DFT results

* Cd2Hg3 (#43): r2SCAN+rVV10 calculated E_gap 0.00 eV
* YPdSn (Pnma), (201) surface: r2SCAN surface energy per unit area 1.23 J/m^2
* N2SiZr4 (#63), Cl_i defect: r2SCAN (remark: with the framework broken) E_bind (single Cl interstitial) -2.47 eV
* Cs8F48H8Hg7Ru (#1): r2SCAN (remark: the magnetic order is undecided) magnetic moment per atom 0.05 Bohr magnetons per atom
* Al35MoN36 (#156): HSE06 calculated E_gap 1.84 eV
* AgGaTe3Zn (#20): r2SCAN+rVV10 magnetic moment per atom 0.00 Bohr magnetons per atom
* L10 PdZn (P4/mmm): r2SCAN incompressibility 162 GPa
* Co2KSe3 (#11), (001) surface plane: r2SCAN H2O adsorption energy (r2SCAN) -0.49 eV, NH3 adsorption energy (r2SCAN) -0.58 eV, adsorption energy of H2O relative to that of NH3 at the r²SCAN level 0.091 eV
* Co2FeSi (#225): r2SCAN crystal density 7.65 g cm⁻³, energy above the convex hull of competing phases -44 meV per atom, cohesive energy of the solid 5.10 eV atom⁻¹, total DOS at the Fermi energy 0.17 per eV per atom
* ZrTi3N4 (Pm-3m): r2SCAN magnetic moment per atom 0.00 Bohr magnetons per atom
* AlCoSc (#38): r2SCAN (remark: 29% if the elements aren't told apart) fraction of the Wulff shape covered by the predominant {hkl} family 20 %
* AuO16P3Y4 (#1): HSE06 calculated E_gap 2.27 eV